Calculations on Ca2ScAg4Ge3 (P-4m2) with SCAN yield a density of electronic states g(E) within roughly 0.2 eV on either side of the Fermi level of 0.390 states/eV per atom. Calculations on CuSn₂Sb₃ (Cc, #9) (pressurized to 2 GPa) with PET-OMat-S (machine-learned potential) yield a volume per atom of 31.4 Å^3/atom. With DFT-PBEsol, we obtain for Pt₂Ni₃Al₅ (C2/m, #12) a density of electronic states g(E) within roughly 0.2 eV on either side of the Fermi level of 0.388 states/eV per atom. Calculations on RbKSrCr₂O₈ (R3m, #160) (+3% (0001) biaxial strain) with SevenNet-0 (machine-learned potential) yield an E_strained − E_unstrained of 5.209 meV atom⁻¹ and an average in-plane stress (σ_xx + σ_yy)/2 (tensile > 0) of 1.642 GPa. With DFT-PBEsol, we obtain for Mn₂Fe₃Co₂Pt (C2/m, #12) a minimum distance from Mn to its nearest neighbors of 2.492 Å and a d_max from Mn to its first coordination shell of 2.497 Å. Calculations on LaAu₂Li₂ (I4/mmm, #139) with DFT-HSE06 yield a volume per atom of 21.4 Å^3/atom. With SG4, we obtain for Ca₅Bi₂OSe (P4/mmm, #123) a computed energy band gap of 0.74 eV. Calculations on C4H5NO4S (P-1) (+2% biaxial strain in the (100) plane) with HISS yield a computed minimum direct band gap of 5.471 eV. With r2SCAN+D3(BJ), we obtain for Hf₃TaSe₈ (R3̄m, #166) a density of electronic states g(E) within roughly 0.4 eV on either side of the Fermi level of 0.288 states/eV per atom. Calculations on Na₂InAlS₄ (I4̄, #82) with DFT-HSE06 yield a computed minimum direct band gap of 3.848 eV and a harmonic average of the effective mass of holes over crystal directions of 0.806 m₀. Calculations on SnGe₃STeSe₂ (Aem2, #39) with PET-MAD-S 1.6 (machine-learned potential) yield an ω_max(Γ) of the simulation cell of 249.8 1/cm. With r2SCANh, we obtain for La2PbZrO6 (R3) a computed minimum direct band gap of 4.171 eV and a median ħω of optical transitions of 8.156 eV.